{"formula": "monoclinic Y₂ZnMnO₆", "sg": "P2₁/c, No. 14", "xc": "r2SCAN+U and HSE06", "low-frequency dielectric constant": 19.2}
{"formula": "triclinic potassium manganese(II) phosphate", "sg": "P1̄, No. 2", "xc": "r2SCAN+U and HSE06", "low-frequency dielectric constant": 7.4}
{"formula": "CsLuCdTe3", "sg": "Cmcm", "xc": "r2SCAN and r2SCAN+rVV10", "low-frequency dielectric constant": 11.8}
{"formula": "rhombohedral MgAs₂Se₄", "sg": "R3̄m, No. 166", "xc": "r2SCAN and r2SCAN+rVV10", "low-frequency dielectric constant": 121.0}
{"formula": "monoclinic Ba₂SrAl₂As₄", "sg": "C2/m, No. 12", "xc": "r2SCAN and r2SCAN+rVV10", "low-frequency dielectric constant": 16.7}
{"formula": "monoclinic CaFeSbO₅", "sg": "C2/c, No. 15", "xc": "r2SCAN+U and HSE06", "low-frequency dielectric constant": 13.1}
{"formula": "Li2TaO3", "sg": "C2/m", "xc": "r2SCAN", "low-frequency dielectric constant": 21.1}
{"formula": "orthorhombic Ba₂TaO₅", "sg": "Pnma, No. 62", "xc": "r2SCAN and HSE06", "low-frequency dielectric constant": 20.9}
{"formula": "TlZnAsO4", "sg": "P21", "xc": "r2SCAN", "low-frequency dielectric constant": 12.8}
{"formula": "cubic Hg₃S₂F₂", "sg": "I2₁3, No. 199", "xc": "r2SCAN", "low-frequency dielectric constant": 22.9}
{"formula": "tetragonal ordered Hf₀.₇₅Zr₀.₂₅O₂", "sg": "I4̄2m, No. 121", "xc": "r2SCAN", "low-frequency dielectric constant": 91.9}
{"formula": "monoclinic terbium orthoniobate", "sg": "C2/c, No. 15", "xc": "r2SCAN", "low-frequency dielectric constant": 19.5}